Computed values

With r2SCAN meta-GGA, we obtain for an H atom (neighbours Zn at 1.67 Å (which has 3 O), In at 1.84 Å (4 O); nearest O at 2.73 and 2.84 Å) at interstitial H (charge -1; as H on metal; nearest metals Zn at 1.7 Å, In at 1.8 Å, In at 3.1 Å, Zn at 3.1 Å and In at 3.3 Å) in amorphous In-Zn oxide (In:Zn = 1:1) (remark: such values missed their lab check, which had only other elements; a learned potential made the glass; usually not the lowest form at this charge; includes a lasting rearrangement of the glass) a ²H quadrupole coupling C_Q (eQV_zz/h) of 0.082 MHz and an asymmetry ηQ of the quadrupole coupling tensor of 0.13.
Calculations on an isolated Mo adatom on Ta(110) with 25% Al in the top layer with r2SCAN+rVV10 (remark: the added element's arrangement is assumed) yield a nearest-neighbor Ta distance at the lowest-energy site of 2.43 Å, a zad − z_top(clean) at the lowest-energy site of 1.35 Å, a QTAIM (Bader) charge at the minimum-energy site of -1.05 e and an abs(ms) of the adatom from Hirshfeld partitioning, lowest-energy adsorption site of 0.00 μB.
With r2SCAN+rVV10, we obtain for MeSH adsorbed on Ir(111), with a quarter layer of O in fcc hollows (2×2) (associative (non-dissociative) adsorption at 0.98 nm⁻²) (remark: not checked against measurements) an adsorbate binding energy Eb (more negative = stronger binding) of -1.81 eV.
With transition-state theory on ωB97M(2)//PBE0-D3(BJ), we obtain for the gas-phase reaction Mo(OMe)6 + H2O → Mo(OH)(OMe)5 + MeOH (remark: not checked against measurements; the barrier from the reactants' complex may be much higher) a common logarithm of the pseudo-unimolecular rate constant in s⁻¹ at 200 °C with the co-reactant at 100 Pa of -5.6, a common logarithm of the pseudo-unimolecular rate constant in s⁻¹ at 300 °C with the co-reactant at 100 Pa of -4.3 and a common logarithm of the pseudo-unimolecular rate constant in s⁻¹ at 400 °C with the co-reactant at 100 Pa of -3.4.
Calculations on the gas-phase reaction WO2Br2 → WOBr2 + O with CCSD(T)//PBE0-D3(BJ) (remark: not checked against measurements; a ground state's spin is unsure) yield a bond dissociation enthalpy at 298 K of 678.8 kJ/mol.
Calculations on an isolated Al atom adsorbed on the bare Ta termination of θ-TaN(0001) with RPBE (remark: the same calculation in r2SCAN+rVV10 missed its lab check on metal adatoms) yield an Ead, free-atom reference (negative for exothermic adsorption) of -3.454 eV.
With r2SCAN meta-GGA, we obtain for w-Al₀.₆₇Sc₀.₃₃N:La with La at 16.7% of cation sites ((0001) film, equibiaxial strain +3%, one SQS realization (Al₂₄Sc₁₆La₈N₄₈), single polarization domain) (remark: the same calculation in r2SCAN+rVV10 missed its lab check) a piezoelectric charge constant d33,f of a clamped film, perpendicular to the film plane of 15.04 pm/V.
With B2GP-PLYP-D3(BJ)//ωB97X-D3(BJ), we obtain for the unimolecular gas-phase decomposition of SeO₂(OH)₂ to SeO₂(OH) + OH (remark: not checked against measurements) a bond dissociation energy (BDE) at 0 K of 2.77 eV.
With CCSD(T)//ωB97X-D3(BJ), we obtain for the dissociative attachment process e + SbH₂(NCO) → H⁻ + SbH(NCO) in the gas phase (remark: not checked against measurements) an Eth (thermochemical, 0 K) of 1.99 eV.
Calculations on the gas-phase ion-pair formation e⁻ + MoEtCl4 → MoEtCl3⁺ (rearranged) + Cl⁻ + e⁻ with B2GP-PLYP-D3(BJ)//ωB97X-D3(BJ) (remark: not checked against measurements) yield an Eth (thermochemical, 0 K) of 6.76 eV.
With r2SCAN meta-GGA, we obtain for gallium arsenide (GaAs) in F4̄3m, cubic (under hydrostatic tension) a Ga-As bond length (most elongated bond) at an average linear strain of 10% of 2.701 Å, a Ga-As bond length (most elongated bond) at an average linear strain of 12% of 2.750 Å, a Ga-As bond length (most elongated bond) at an average linear strain of 14% of 2.799 Å, a Ga-As bond length (most elongated bond) at an average linear strain of 16% of 2.848 Å and a Ga-As bond length (most elongated bond) at an average linear strain of 18% of 2.897 Å.
Calculations on Ca_Rh at the unstable stacking fault along the 1/6[112̄] slip path on (111) in Rh in Fm3̄m, cubic with r2SCAN meta-GGA yield a QTAIM charge of Ca in the site adjacent to the fault plane of 1.21 e, a d_min(Ca–X) at the site nearest the fault plane, X = any neighboring atom of 2.699 Å, a Bader charge on Ca in the bulk-like region far from the fault of 1.20 e, a nearest-neighbor distance of Ca far from the fault of 2.741 Å and a defect relaxation volume away from the fault, in the bulk-like region of 7.3 Å^3.